First-principles data

1. SrCu2GeSe4 (space group P3_221, no. 154), at the lattice parameters of SrCu2GeS4: r²SCAN ⟨dNN⟩ 2.389 Å, ⟨d⟩ from the Se site to its 3 NNs 2.319 Å
2. PdFeOTe (space group Pmmn, no. 59), collinear uudd ordering: GGA-PBEsol ⟨dNN⟩ 2.328 Å
3. Li3VO4 (space group I4/mmm, no. 139), at the lattice parameters of Li3NbO4: GGA-PBEsol ⟨dNN⟩ 1.951 Å, ⟨d⟩ from the V site to its 6 NNs 1.955 Å
4. ZrCrSb (space group Pnma, no. 62), [010] axis strained by +1.6%, remaining dimensions unchanged: r²SCAN ⟨dNN⟩ 2.788 Å, d_min(Cr–first shell) 2.710 Å, first-shell Cr bond distance (max.) 3.318 Å
5. In2AlS4 (space group I-4, no. 82), at the lattice parameters of In2AlSe4: r²SCAN ⟨dNN⟩ 2.396 Å, ⟨d⟩ from the S site to its 3 NNs 2.533 Å
6. SrGe3Te4 (space group Pm), on the lattice of BaGe3Te4: HSE ⟨dNN⟩ 2.834 Å, ⟨d⟩ from the Sr site to its 8 NNs 3.463 Å
7. wurtzite InAs (space group P63mc), +3% uniaxial strain along [0001], other dimensions held: r²SCAN ⟨dNN⟩ 2.663 Å, d_min(As–first shell) 2.663 Å, first-shell As bond distance (max.) 2.702 Å
8. LiMnAs (space group P4/nmm, no. 129), at the lattice parameters of CrMnAs: GGA-PBEsol ⟨dNN⟩ 2.334 Å, ⟨d⟩ from the Li site to its 12 NNs 2.590 Å
9. C2BrNO (space group P-1, no. 2), at the lattice parameters of C2ClNO: r²SCAN+D3(BJ) ⟨dNN⟩ 1.323 Å, avg. 1NN shell distance (Br site) 1.898 Å
10. NiRu (space group Pm-3m), on the lattice of NiCu: r²SCAN ⟨dNN⟩ 2.422 Å, ⟨d⟩ from the Ru site to its 8 NNs 2.422 Å
11. AgSmSe2 (space group R-3m, no. 166), at the lattice parameters of NaSmSe2: GGA-PBEsol ⟨dNN⟩ 2.959 Å, ⟨d⟩ from the Ag site to its 6 NNs 2.953 Å
12. CuS2O7 (space group P-1), on the lattice of CdS2O7: GGA-PBEsol ⟨dNN⟩ 1.521 Å, ⟨d⟩ from the Cu site to its 6 NNs 2.186 Å
13. Ti3Si4C7 (space group R3m, no. 160), under biaxial strain of +2.4% in the (0001) plane, other dimensions fixed: r²SCAN ⟨dNN⟩ 1.949 Å, d_min(C–first shell) 1.895 Å, first-shell C bond distance (max.) 2.099 Å
14. langasite Ba3Fe3Si2TaO14, 120° magnetically ordered state: GGA-PBEsol ⟨dNN⟩ 1.870 Å
15. WNb2 (space group P-1, no. 2), at the lattice parameters of WMo2: r²SCAN ⟨dNN⟩ 2.702 Å, ⟨d⟩ from the Nb site to its 8 NNs 2.741 Å
16. ordered Ni4Zn2.5Hg0.5Ge (space group Cmmm, no. 65), under biaxial strain of +2.4% in the (001) plane, other dimensions fixed: r²SCAN ⟨dNN⟩ 2.517 Å, d_min(Ni–first shell) 2.482 Å, first-shell Ni bond distance (max.) 3.068 Å